When Ta$_{3}$AlC (Pm$\bar{3}$m, No. 221) is calculated with DFT-PBEsol, the mass density is 12.56 g/cm3, the nearest-neighbor distance averaged over all atoms is 2.303 Å, the cell parameter a is 4.253 Å and the avg. NN distance at the Ta site (2 neighbors) is 2.127 Å.

We ran DFT-r2SCAN on CuAu-ordered GaAlN$_{2}$ and found that its mass density is 4.754 g/cm3, its nearest-neighbor distance averaged over all atoms is 1.906 Å, its cell parameter a is 3.138 Å, its cell length c is 4.423 Å and its shortest Ga nearest-neighbor distance is 1.948 Å.

When HfTiGe$_{2}$ (P2$_{1}$/m, No. 11) is calculated with DFT-PBEsol, the mass density is 9.201 g/cm3, the nearest-neighbor distance averaged over all atoms is 2.611 Å, the cell parameter a is 5.202 Å, the b is 3.803 Å, the cell length c is 6.780 Å and the conventional unit-cell parameter β is 90.44 °.

We ran DFT-PBE on Ga5InN6 (P2/m) and found that its mass density is 7.170 g/cm3, its nearest-neighbor distance averaged over all atoms is 2.077 Å, its cell parameter a is 5.485 Å, its b is 3.052 Å, its cell length c is 7.576 Å and its conventional unit-cell parameter β is 91.47 °.

We ran DFT-PBE on Sm$_{3}$InN (Pm$\bar{3}$m, No. 221) (+1.5% uniaxial deformation along [001]) and found that its mass density is 7.607 g/cm3, its nearest-neighbor distance averaged over all atoms is 2.711 Å, its shortest In–X distance (X in the first shell) is 3.529 Å, its d$_{max}$ from In to its first coordination shell is 3.562 Å and its avg. transverse strain ε$_{T}$ is -0.353 %.

When HfZr$_{3}$S$_{8}$ (I$\bar{4}$2m, No. 121) is calculated with DFT-PBEsol, the mass density is 4.891 g/cm3, the nearest-neighbor distance averaged over all atoms is 2.505 Å, the cell parameter a is 6.170 Å, the cell length c is 12.64 Å and the avg. NN distance at the S site (2 neighbors) is 2.534 Å.

When NbMoN$_{2}$ (P6$_{3}$/mmc, No. 194) is calculated with DFT-PBE, the mass density is 8.650 g/cm3, the nearest-neighbor distance averaged over all atoms is 2.179 Å, the cell parameter a is 2.884 Å, the cell length c is 11.56 Å and the avg. NN distance at the Nb site (6 neighbors) is 2.259 Å.

When Ge5Sn (I-4m2) is calculated with DFT-r2SCAN, the mass density is 5.380 g/cm3, the nearest-neighbor distance averaged over all atoms is 2.505 Å, the cell parameter a is 4.120 Å, the cell length c is 17.53 Å and the avg. NN distance at the Sn site (4 neighbors) is 2.609 Å.

When Sr$_{2}$ZrHfO$_{6}$ (P4mm, No. 99) is calculated with DFT-PBEsol, the mass density is 6.427 g/cm3, the nearest-neighbor distance averaged over all atoms is 2.171 Å, the cell parameter a is 4.106 Å, the cell length c is 8.291 Å and the avg. NN distance at the Hf site (6 neighbors) is 2.058 Å.

When Cs$_{3}$Bi (Fm$\bar{3}$m, No. 225) is calculated with DFT-r2SCAN, the mass density is 4.909 g/cm3, the nearest-neighbor distance averaged over all atoms is 4.057 Å, the cell parameter a is 9.368 Å and the avg. NN distance at the Bi site (8 neighbors) is 4.057 Å. Experimentally, it has a density of 4.92 g/cm³ (β) and a = 9.31 Å (BiF3 type).

When cubic ScN (+1.5% isotropic strain within the (001) plane) is calculated with DFT-PBE, the mass density is 4.176 g/cm3, the nearest-neighbor distance averaged over all atoms is 2.237 Å, the shortest N–X distance (X in the first shell) is 2.237 Å, the d$_{max}$ from N to its first coordination shell is 2.289 Å and the strain perpendicular to the (001) plane is -0.795 %. Experiment gives unstrained ScN (Fm-3m) a density of 4.2 g/cm³.

We ran DFT-r2SCAN on TiWSi4 (Cmmm) and found that its mass density is 6.959 g/cm3, its nearest-neighbor distance averaged over all atoms is 2.619 Å, its cell parameter a is 4.550 Å, its b is 7.954 Å, its cell length c is 4.537 Å and its avg. NN distance at the Ti site (10 neighbors) is 2.632 Å.